Simulation summary

r2SCAN+rVV10//rev-vdW-DF2 predicts that the reaction Hf(N(CH3)2)(NH2)* → Hf(N(CH3)2)(NH)* + H* on Hf/N-terminated HfN(100) (remark: this method puts whole depositions too far uphill; the program warned about an electronic state) has a reaction energy at infinite separation of the adsorbed species of -0.49 eV.
DFT-r2SCAN predicts that an O atom (bonded to 1 In and 3 Zn; 3.52 Å from the defect) at an O vacancy (charge +2; the missing O was bonded to 1 In and 2 Zn; nearest metals In at 2.3 Å, Zn at 2.6 Å, Zn at 2.9 Å, Zn at 2.9 Å and Zn at 3.1 Å) in amorphous InGaZnO_x (In/Ga/Zn molar ratio 1/3/6) (remark: not checked against measurements; a learned potential made the glass; without the cell's charged background, about 0.2 eV higher per unit of positive charge; with the core hole its sign may differ) has an O 1s XPS binding energy shift (initial-state approximation) referenced to the mean of all O sites in the defect-free film of 0.19 eV and an initial-state ΔBE(O 1s) vs. the same atom without the defect of -0.01 eV.
DFT-r2SCAN gives near-interface trivalent silicon (two N back bonds, one O back bond), Si4O5N2 on Si(001) (4.1 Å into the amorphous Si4O5N2 from interface 1, total charge 0, reaction: Si-H → bare Si + H on a nearby anion) (remark: one path at one site in one model; an end point may not be fully relaxed; more than one step, with one saddle converged; the path dips below its start; only H's modes are counted; not checked against measurements) a ZPE(TS) − ZPE(initial state), H isotope of -0.085 eV, a ΔE_ZPE‡ (forward, D) of -0.060 eV, a ΔZPE of the reverse barrier with hydrogen of -0.146 eV, a ΔZPE of the reverse barrier with deuterium of -0.103 eV, a ZPE correction to ΔE_rxn with ordinary hydrogen (protium) of 0.061 eV and a reaction ZPE change, products minus reactants, with D of 0.043 eV.
HSE06 on r2SCAN geometries predicts that an O atom (of a hydroxyl; neighbours In at 2.17 Å (which has 6 O), Ga at 2.17 Å (6 O), In at 2.34 Å (5 O); H at 0.979 Å; 0.98 Å from the defect) at an O vacancy holding two H (charge +2; as one H on metal and a hydroxyl; the missing O was bonded to 3 In; nearest metals In at 1.8 Å, In at 2.2 Å, In at 2.3 Å, In at 3.7 Å and In at 3.7 Å) in amorphous ternary oxide containing indium and gallium in a mole ratio of 3 to 1 (remark: such values missed their lab check; a learned potential made the glass) has a NQCC C_Q for ¹⁷O of -5.14 MHz and an electric field gradient asymmetry parameter of 0.16.
DFT-HSE06 gives a vacancy of O in hexagonal La2O3 (P-3m1) (on the O site with 6 La neighbours at a mean 2.73 Å, net spin 1 μB at charge +1 and 0 μB at charge 0) (remark: such energies were too low in their lab check) a vertical emission energy for radiative electron capture at charge state +1 of 0.47 eV and an optical ionization energy (vertical) for electron detrapping from charge 0 of 1.76 eV.
r2SCAN+rVV10 predicts that a C atom (bonded to 2 H, N and C; one of 6 alike) of gaseous tris(diethylamido)aluminium (Al(NEt2)3) (isolated molecule) has a C-H bond length (min) of 1.09 Å, a maximum C–H bond length of 1.10 Å, a C–N bond length of 1.46 Å and a d(C–C) of 1.53 Å.
rev-vdW-DF2 gives Ir(EtCp)(chd) adsorbed on Ir(111) precovered with 7.4 O per nm² (1.61 nm² cell, chd: 1,3-cyclohexadiene) (remark: includes a transfer of charge that depends on the cell, and is probably overstated; an adsorbed state may be short-lived) a sum of net atomic Bader charges over the adsorbate of 0.50 e, an adsorption-induced work function shift Δφ of -1.47 eV and a highest adsorbate normal-mode frequency (harmonic approximation) of 3156 cm-1.
PBEsol on rescaled r2SCAN geometries predicts that an unsupported (111) film with a thickness of 2.97 nm, made of cobalt disilicide (Fm-3m) (29 atomic layers, both faces Si-terminated and cut 1.53 Å above the next Si layer, 300 K, current along [1-21]) (remark: not checked against measurements) has a width-normalised ballistic conductance for a chemical potential shift of -0.2 eV of 31.9 G₀/nm, a width-normalised ballistic conductance for a chemical potential shift of -0.1 eV of 29.9 G₀/nm, a width-normalised ballistic conductance for a chemical potential shift of +0.1 eV of 27.7 G₀/nm and a width-normalised ballistic conductance for a chemical potential shift of +0.2 eV of 25.8 G₀/nm.